crystal	symmetry	theory	formation energy per atom [eV per atom]
YSc2Al2N5	I4/mmm	SevenNet-0 (machine-learned potential)	-1.41
NaSrIrH6	P3m1	DFT-r2SCAN	-0.57